DFT results

ScZr2Si3 [Cmcm]
functional: PBE
volumetric mass density: 4.84 g/cm³
formation energy with respect to competing phases: 8 meV per atom
crystal binding energy relative to isolated atoms: 5.93 eV per atom
N(EF): 0.49 per eV per atom

AlNi2Y2 [Immm, #71]
functional: r2SCAN
volumetric mass density: 5.73 g/cm³
formation energy with respect to competing phases: -11 meV per atom
crystal binding energy relative to isolated atoms: 4.75 eV per atom
N(EF): 0.58 per eV per atom

SnNbS2 [P63/mmc]
functional: PBE
volumetric mass density: 5.34 g/cm³
formation energy with respect to competing phases: -5 meV per atom
crystal binding energy relative to isolated atoms: 4.97 eV per atom
N(EF): 0.282 per eV per atom
measured: density 5.51 g/cm³ (X-ray density, X-ray powder diffraction)

FeSbO4 [P21212]
functional: r2SCAN+U
volumetric mass density: 6.14 g/cm³
measured: FeSbO4 (rutile, P42/mnm): density 6 g/cm³ (powder)

TaZr2B6 [P6/mmm, #191]
functional: PBE
volumetric mass density: 8.00 g/cm³
formation energy with respect to competing phases: 1 meV per atom
crystal binding energy relative to isolated atoms: 7.36 eV per atom
N(EF): 0.21 per eV per atom

NiScSi2 [Pnma, #62]
functional: r2SCAN
volumetric mass density: 4.65 g/cm³
formation energy with respect to competing phases: 93 meV per atom
crystal binding energy relative to isolated atoms: 5.18 eV per atom
N(EF): 0.34 per eV per atom

AgCs2AsSe4 [Fddd, #70]
functional: PBE
volumetric mass density: 4.16 g/cm³
formation energy with respect to competing phases: 14 meV per atom
crystal binding energy relative to isolated atoms: 2.79 eV per atom

Hg3SeS2 [C2]
functional: r2SCAN+D4
volumetric mass density: 8.17 g/cm³
formation energy with respect to competing phases: 4 meV per atom

Ni4FeLa [Cmmm, #65]
functional: PBE
volumetric mass density: 8.08 g/cm³
formation energy with respect to competing phases: 15 meV per atom
crystal binding energy relative to isolated atoms: 4.93 eV per atom
N(EF): 0.64 per eV per atom

EuB2O3F2 [Pnc2, #30]
functional: r2SCAN
volumetric mass density: 5.55 g/cm³
formation energy with respect to competing phases: 61 meV per atom
crystal binding energy relative to isolated atoms: 6.18 eV per atom

GaCaGe [P6_3/mmc, #194]
functional: r2SCAN+rVV10
volumetric mass density: 4.63 g/cm³
formation energy with respect to competing phases: -26 meV per atom
crystal binding energy relative to isolated atoms: 3.73 eV per atom
N(EF): 0.24 per eV per atom

In12Ni2Mg3 [I4/mmm, #139]
functional: r2SCAN
volumetric mass density: 6.76 g/cm³
formation energy with respect to competing phases: 62 meV per atom
crystal binding energy relative to isolated atoms: 2.61 eV per atom
N(EF): 0.41 per eV per atom